Simulation summary

Si(100)-(2×1), with one F on each dimer atom, etch step (*Si)2(*SiF)SiF + NH3(g) → (*Si)2(*SiF)Si(NH2) + HF(g) (NH3 replacing F), 1.18 nm² cell; HSE06-D3(BJ)//r2SCAN+rVV10 (remark: not checked against measurements); adsorption energy before reaction (negative if bound): -0.53 eV; reaction energy (from the separated reactants to the separated products): 0.45 eV; reaction energy (from the separated reactants to the adsorbed products, before desorption): -0.02 eV; desorption energy of the gaseous product: 0.47 eV